Computed values

Compound & Symmetry & System & Method & Remark & Result \\
\hline
gaseous MoF5 & - & name: molybdenum pentafluoride & CCSD(T)//ωB97X-D3(BJ) & not checked against measurements; a large triples correction & vertical IE 10.38 eV; vertical detachment energy of the anion 3.92 eV \\
tantalum disilicide (TaSi₂) & P6₄22 & (101̄2)-oriented surface, outer planes as cut: TaSi/Si/Si/Si at depths of 0.0/0.4/0.8/0.9 Å & rev-vdW-DF2 & not checked against measurements & surface energy per unit area (at mid-range chemical potentials) 2.70 J/m^2; surface energy per unit area (Si-poor limit) 2.75 J/m^2; surface energy per unit area (Si-rich limit) 2.66 J/m^2 \\
MoO₂Br₂(ads) → MoOBr₂(ads) + O(ads) on Si-terminated tetragonal MoSi₂(112) & - & - & optB88-vdW//rev-vdW-DF2 & this method puts whole depositions too far uphill & reaction energy E_rxn, non-interacting separate adsorbates -0.50 eV \\
GaN(101̄0) with adsorbed NH₂ (one per top Ga) and H (one per top N) & - & reaction N-GaMe2* + H → N-GaMe* + CH4 (ligand's removal by a hydrogen atom; following N-H* + GaMe3 → N-GaMe2* + CH4; the grafted Ga is bonded to one N and one NH2 of the surface), 0.99 nm² simulation cell & RPBE//r2SCAN+rVV10 & not checked against measurements; a higher saddle may lie on the way; a lower path may exist; the saddle covers only part of the step; the saddle may be that of another motion & activation energy with respect to the adsorbed reactant 1.01 eV; ΔETS with reactants at infinite separation as reference 0.75 eV; barrier for the back reaction of the adsorbed products 2.63 eV; energetic span of the reaction path, desorption included (largest rise from any state to a later one) 1.01 eV \\
reaction TiCpCl* → Ti(Cp)* + Cl* on Al-terminated γ-TiAl(110) & - & - & RPBE//rev-vdW-DF2 & this method puts whole depositions too far uphill; may include the slab's own magnetism & reaction energy E_rxn, non-interacting separate adsorbates 0.11 eV \\
dissociative electron ionisation of an isolated SiF₂ClI molecule into SiFClI⁺, atomic fluorine and 2 outgoing electrons & - & - & CCSD(T)//ωB97X-D3(BJ) & not checked against measurements & thermochemical reaction threshold ΔE(0 K) 14.44 eV \\
Cl adatom overlayer on Mo(111) & - & periodic surface cell of 1.2 square nanometres & RPBE//rev-vdW-DF2 & the surface itself rearranges & E_form per adsorbate (mean, 11.6 nm⁻², Cl₂(g) reference) -1.82 eV; E_form per adsorbate (mean, 12.5 nm⁻², Cl₂(g) reference) -1.68 eV; E_form per adsorbate (mean, 13.3 nm⁻², Cl₂(g) reference) -1.51 eV; E_form per adsorbate (mean, 15.0 nm⁻², Cl₂(g) reference) -1.23 eV \\
clean Cu(111) surface & - & reaction Hf(OtBu)4 → C16H35HfO4* + H* (by C-H scission; Hf(OtBu)4 = tetrakis(tert-butoxo)hafnium) at a full inhibitor layer of 3-hexyne (bound by hexyne → C6H9* + ½ H2; 2.7 per nm²), less one molecule per cell,, supercell area 1.48 nm², p_gas = 10 Pa & transition-state theory on r2SCAN+rVV10 & not checked against measurements; the inhibitors move aside, over an unknown barrier; with estimated vibrations & Arrhenius activation energy for reaction from the adsorbed state (250 °C) 1.55 eV; log₁₀ of the Arrhenius prefactor for the surface reaction starting from the adsorbed state, in s⁻¹, at 250 °C 11.6; log10 of the rate constant from the adsorbed state in s⁻¹ at 250 °C -3.3; log10 of the reverse rate constant in s⁻¹ at 250 °C 3.4; log10 of the reactive sticking probability at 250 °C -15.2 \\
reaction 2 Ru(s) + Si2H6(g) → 2 RuSi(s) + 3 H2(g) & - & - & rev-vdW-DF2 & not checked against measurements & ZPE-uncorrected reaction energy (electronic energies only) -2.89 eV; thermodynamic driving force as ΔG of reaction at 200 °C, each gas at 1 bar -3.89 eV; thermodynamic driving force as ΔG of reaction at 300 °C, each gas at 1 bar -4.07 eV; thermodynamic driving force as ΔG of reaction at 400 °C, each gas at 1 bar -4.26 eV \\
vacuum-separated Hf₀.₅Zr₀.₅O₂ (112) slab containing 8 cation planes and constructed from the tetragonal structure (space group P42/nmc) & - & Miller indices referred to a 3.6 × 3.6 × 5.2 Å cell, alternating Hf and Zr planes, 3 HCl adsorbed per 37 Å² cell on each surface & r2SCAN+rVV10 & not checked against measurements; it may have no barrier to the lower form; only metastable & interlayer spacing between cation layers 1 and 2 (numbered from the surface, averaged over both faces) 1.788 Å; interlayer spacing between cation layers 2 and 3 (numbered from the surface, averaged over both faces) 1.779 Å; interlayer spacing between cation layers 3 and 4 (numbered from the surface, averaged over both faces) 1.848 Å; interlayer spacing between cation layers 4 and 5 (numbered from the surface, averaged over both faces) 1.765 Å \\
InGaZnO₄ quenched into the amorphous state at 3 K ps⁻¹ & - & O atom (bonded to 1 In, 1 Ga and 1 Zn; 3.94 Å from the defect) at interstitial H (charge -1; as a hydroxyl; nearest metals Zn at 2.3 Å, Ga at 2.3 Å, In at 2.5 Å, Ga at 2.8 Å and In at 2.8 Å) & r2SCAN & not checked against measurements; a learned potential made the glass; it may ionize in a larger cell; metals trap two of the electrons, and in HSE06 such forms are almost never as stable as charge +1; without the cell's charged background, about 0.2 eV higher per unit of positive charge; with the core hole its sign may differ & ΔEB(O 1s, initial state) with respect to the pristine-film O average -0.30 eV; defect-induced initial-state shift in the O 1s binding energy of the same atom 0.06 eV \\
In-Ga-Zn oxide (amorphous, 1:2:1 metal atomic ratio) & - & In atom (bonded to 6 O; 3.54 Å from the defect) at an O vacancy (charge +2; the missing O was bonded to 1 In and 2 Ga; nearest metals Ga at 2.1 Å, In at 2.4 Å, Ga at 2.5 Å, Ga at 3.2 Å and Ga at 3.4 Å) & LAK on r2SCAN geometries & such values missed their lab check, which had only other elements; a learned potential made the glass & ¹¹⁵In NMR quadrupolar coupling parameter C_Q 320 MHz \\
gas-phase reaction Ti(N(CH3)2)4 + Si(OH)(NH2)3 → Ti(OSi(NH2)3)(N(CH3)2)3 + HN(CH3)2 & - & second reactant: a molecular model of a silanol on nitride; surface modeled: silicon nitride & PBE0-D3(BJ)//ωB97X-D3(BJ) & not checked against measurements & ΔH of reaction at 298 K -82.1 kJ/mol \\
Ge(OH)₃-OGe(OH)₃ + NH₂OH(aq) (Ge–O cleavage, attack via the etchant's O, GeO₂ cluster model) & - & associative pathway, 3 additional explicit waters, etchant concentration 1 mol/L & PBE0-D3(BJ)/SMD//B3LYP-D4 & this method missed its lab check & largest free energy barrier at 25 °C measured from the reactants or any preceding minimum 53.3 kJ/mol; log10 of the Eyring rate constant per bond (s⁻¹) at 25 °C and 1 M etchant 3.5 \\
Si₂Cl₆ on the bare In₂O₃(111) surface, bixbyite structure & - & molecular adsorption, coverage 0.56 nm⁻² & RPBE-D3//r2SCAN+rVV10 & not checked against measurements; at best metastable, as a reacted form is lower in r2SCAN+rVV10 & binding energy to the surface (negative if bound) -0.77 eV \\
gas-phase electron-impact dissociative ionization HNiPr₂ + e⁻ → H⁺ + (CH₃)₂CHNHC(CH₃)₂ + 2e⁻ & - & parent molecule: diisopropylamine & B2GP-PLYP-D3(BJ)//ωB97X-D3(BJ) & this method's mean absolute error is over its lab check's limit & thermochemical reaction threshold ΔE(0 K) 17.27 eV \\